First-principles data

| Crystal | Space group | System | Functional | Remark | Result |
|---|---|---|---|---|---|
| Ga2AsSb | Pmm2 | -1% biaxial strain in the (001) plane | CHGNet 0.3.0 (machine-learned potential) | - | elastic strain energy 0.446 meV/atom; mean in-plane normal stress in the tension-positive convention -0.250 GPa |
| ordered Hf0.75Zr0.25O2 | Pmm2 | +1.6% biaxial strain in the (100) plane | PET-MAD-S 1.6 (machine-learned potential) | - | elastic strain energy 5.318 meV/atom; mean in-plane normal stress in the tension-positive convention 4.523 GPa |
| Ti5Al2C3 | R-3m | +3% biaxial strain in the (0001) plane, other dimensions held | LDA | doubtful | elastic strain energy 29.42 meV/atom |
| Mo2SeTe3 | P3m1 | -0.8% uniaxial strain along [0001] | rev-vdW-DF2 | - | elastic strain energy 0.304 meV/atom; tension-positive uniaxial stress -0.403 GPa |
| face-centered cubic Pt | - | -1.2% biaxial strain in the (111) plane | GFN1-xTB (tight binding) | - | elastic strain energy -4.909 meV/atom; mean in-plane normal stress in the tension-positive convention 2.464 GPa |
| γ-Co2SiO4 | - | -3% biaxial strain in the (001) plane | rigid-ion Morse (force field) | - | elastic strain energy 17.80 meV/atom; mean in-plane normal stress in the tension-positive convention -10.44 GPa |
| CoNiSi2 | Pmn21 | +1.5% biaxial strain in the (100) plane | SevenNet-l3i5 (machine-learned potential) | doubtful: it relaxed to a cell whose proportions differ from the given one's by over 8% | elastic strain energy 1.583 meV/atom; mean in-plane normal stress in the tension-positive convention 1.573 GPa |
| In4PAsSb2 | P3m1 | -2.25% biaxial strain in the (0001) plane | RPBE | - | elastic strain energy 9.494 meV/atom; mean in-plane normal stress in the tension-positive convention -2.062 GPa |
| WO3 | P4/nmm | -1.5% biaxial strain in the (100) plane, other dimensions held | PW91 | doubtful: it includes the strain energy of another functional's geometry | elastic strain energy 27.91 meV/atom |
| HfSSe | P2/m | -1% uniaxial strain along [001] | PBE+D3(BJ) | - | elastic strain energy 0.953 meV/atom; tension-positive uniaxial stress -1.258 GPa |
| SbI3 | - | sheet, -0.8% biaxial strain in its plane | LDA | - | elastic strain energy 0.565 meV/atom; mean in-plane 2D stress (positive = tensile) -0.212 N/m |
| Ba2BiTaO6 | I4/m | +2.4% uniaxial strain along [001] | PET-OMAD-S (machine-learned potential) | - | elastic strain energy 5.558 meV/atom; tension-positive uniaxial stress 4.610 GPa |
| PtZrSSe3 | - | sheet, +1.5% biaxial strain in its plane | PBE | - | elastic strain energy 3.825 meV/atom; mean in-plane 2D stress (positive = tensile) 1.144 N/m |
| c-BN | - | +2% biaxial strain in the (001) plane, other dimensions held | PBE | - | elastic strain energy 13.31 meV/atom; mean in-plane normal stress in the tension-positive convention 17.46 GPa |
| Ge4Si | Imma | -1.5% biaxial strain in the (001) plane | PET-OMat-S (machine-learned potential) | - | elastic strain energy 3.971 meV/atom; mean in-plane normal stress in the tension-positive convention -1.881 GPa |
| ZrNCl | - | sheet, -1.5% uniaxial strain in its plane, at right angles to a shortest lattice vector | SevenNet-0 (machine-learned potential) | - | elastic strain energy 1.286 meV/atom; uniaxial membrane stress (negative in compression) -1.414 N/m |
| ordered Si0.5Ge0.5 | P3m1 | -1.5% uniaxial strain along [1-100] | PET-OMAD-S (machine-learned potential) | - | elastic strain energy 1.704 meV/atom; tension-positive uniaxial stress -1.762 GPa |
| β-GaS | P6_3/mmc | +1.5% biaxial strain in the (0001) plane | PET-MAD-S 1.6+D3(BJ) (machine-learned potential) | - | elastic strain energy 4.379 meV/atom; mean in-plane normal stress in the tension-positive convention 2.118 GPa |
| PbTiO3 | R3m | +2% uniaxial strain along [0001], other dimensions held | PBE | - | elastic strain energy 2.213 meV/atom; tension-positive uniaxial stress 2.941 GPa |
| C | - | sheet, +2% uniaxial strain in its plane, at right angles to a shortest lattice vector | r2SCAN | doubtful: the k-mesh, or the interpolation on it, may be too coarse | elastic strain energy 9.467 meV/atom; uniaxial membrane stress (negative in compression) 6.624 N/m |
| ordered GaSe0.625S0.375 | P3m1 | -4.5% biaxial strain in the (0001) plane | PBE+D3(BJ) | doubtful | elastic strain energy 39.09 meV/atom |
| SnZnS2 | R3m | -2.4% biaxial strain in the (0001) plane | LDA | - | elastic strain energy 10.32 meV/atom; mean in-plane normal stress in the tension-positive convention -3.072 GPa |
| 6H-SiC | P6_3mc | +2% biaxial strain in the (10-10) plane | PET-OMat-S (machine-learned potential) | - | elastic strain energy 13.21 meV/atom; mean in-plane normal stress in the tension-positive convention 9.741 GPa |
| ordered Ga0.5Al0.5Sb | C2/m | -1% biaxial strain in the (001) plane | PET-OMAD-S (machine-learned potential) | - | elastic strain energy 1.103 meV/atom; mean in-plane normal stress in the tension-positive convention -0.784 GPa |
| ordered Na0.25Li1.75O | P-43m | +4.5% shear strain between [110] and [001] | PBE | - | elastic strain energy 0.960 meV/atom; τ 0.680 GPa |
| Ni3Cu5 | P2/m | -0.75% biaxial strain in the (010) plane | EAM (force field) | - | elastic strain energy 1.179 meV/atom; mean in-plane normal stress in the tension-positive convention -2.190 GPa |
| Al3NPAs | P3m1 | -2.4% biaxial strain in the (0001) plane | PBEsol | - | elastic strain energy 10.30 meV/atom; mean in-plane normal stress in the tension-positive convention -4.176 GPa |
| tetragonal Mo5Si3 | - | +1.5% biaxial strain in the (110) plane | PET-OMat-S (machine-learned potential) | - | elastic strain energy 8.602 meV/atom; mean in-plane normal stress in the tension-positive convention 6.247 GPa |
| HfTi2V2N5 | Immm | +4.5% shear strain between [100] and [001] | GFN1-xTB (tight binding) | - | elastic strain energy 1.901 meV/atom; τ 1.762 GPa |
| Ga4AlP4As | Imm2 | +0.8% biaxial strain in the (001) plane | PET-OMat-S (machine-learned potential) | - | elastic strain energy 1.038 meV/atom; mean in-plane normal stress in the tension-positive convention 0.958 GPa |
| Al2NP | P3m1 | -1% biaxial strain in the (0001) plane | LDA | - | elastic strain energy 2.133 meV/atom; mean in-plane normal stress in the tension-positive convention -2.441 GPa |
| GeS2 | I-42d | +3% uniaxial strain along [110], other dimensions held | PET-OMat-S (machine-learned potential) | - | elastic strain energy 1.883 meV/atom; tension-positive uniaxial stress 0.758 GPa |